{"formula": "adsorbate-free Mo(110) surface", "case": "ordered monolayer of the phosphonic acid C18H39O3P (R-PO(OH)2 → RPO3* + H2, R = octadecyl), molecular coverage 4.77 nm⁻², 1 per periodic cell", "xc": "rev-vdW-DF2", "remark": "this kind of calculation missed its lab check; such tilts were far too large", "polar angle of the tail axis measured from the substrate normal [°]": 34}
{"formula": "adsorbate-free Ru(0001) surface", "case": "ordered monolayer of the alcohol C4H10O (R-OH → RO* + ½ H2, R = butyl), molecular coverage 5.29 nm⁻², 1 per periodic cell", "xc": "rev-vdW-DF2", "remark": "this kind of calculation missed its lab check; such tilts were far too large", "polar angle of the tail axis measured from the substrate normal [°]": 32}